Simulation summary

formula & symmetry & case & method & result \\
\hline
SiC & #186 & Sc_Si at the (4,4) quadruple Shockley stacking fault (4SSF) on (0001), 4H stacking, Zhdanov indices ordered towards the Si face, total charge -1 e & r2SCAN (VASP) & Bader charge of Sc at the site nearest the fault plane 1.7 e; closest scandium–carbon contact at the position nearest the plane of the fault 2.103 Å; off-center displacement of Sc at the site closest to the fault plane 0.00 Å; net atomic charge of Sc from Bader analysis, far from the fault 1.7 e; shortest nearest-neighbour distance d(Sc–C) at a site remote from the fault 2.107 Å; Sc off-site displacement (far from the fault plane) 0.07 Å \\
Al & #225 & (111) cleavage with Sc replacing Al atoms at the fracture plane, 3.63 Sc atoms/nm² (1 per 4 primitive in-plane cells), charge-neutral supercell, cleavage plane between atomic layers 2.30 Å apart, Sc in the crystal prior to cleavage & r2SCAN & Bader charge on Sc 1.22 e; minimum Sc-Al distance 2.82 Å; sheet-normal dilatation 0.16 Å \\